Computed values

crystal  system  functional  remark  mean effective co-ordination number of dysprosium  average bond length around dysprosium [Å]  average Bader charge of Dy [e]  d_min(Dy–Dy) [Å]  nearest oxygen vacancy–dysprosium distance [Å]  mean bond-vector change far from the dopant atoms [Å]
free-standing (001) slab of monoclinic (P21/c) HfO2 with 6 cation layers  2×1 cell, bare, doped with 2 Dy for Hf and 1 O vacancy per 53 Å² cell, dopants in the second cation layer  r2SCAN+rVV10  not checked against measurements; includes a lasting rearrangement of the host  6.2  2.266  2.08  3.44  2.74  0.06